Within DFT-HSE06, intermetallic LuHgSn2 (space group P4/nmm) (on the lattice of LuGaSn2) is found to have a computed band gap of 0.0 eV.